- reaction MoH2(EtCp)2(g) + 2 (CH3)2NNH2(g) → Mo(s) + 2 CH3NCH2(g) + 6 C2H4(g) + 2 HCN(g): rev-vdW-DF2 (remark: this method missed its lab check, putting depositions too far uphill) ΔE_el for the reaction 6.01 eV, ΔG_rxn (200 °C, each gas at 1 bar) -0.33 eV, ΔG_rxn (300 °C, each gas at 1 bar) -1.52 eV, ΔG_rxn (400 °C, each gas at 1 bar) -2.71 eV
- reaction Rh(acac)(CO)2(g) + 21/2 O3(g) → Rh(s) + 4 CO2(g) + 3 CO(g) + 21/2 O2(g) + 7/2 H2O(g), acac: acetylacetonate: RPBE//rev-vdW-DF2 (remark: this method missed its lab check, putting depositions too far uphill) ΔE_el for the reaction -34.50 eV, ΔG_rxn (200 °C, each gas at 1 bar) -41.10 eV, ΔG_rxn (300 °C, each gas at 1 bar) -42.46 eV, ΔG_rxn (400 °C, each gas at 1 bar) -43.79 eV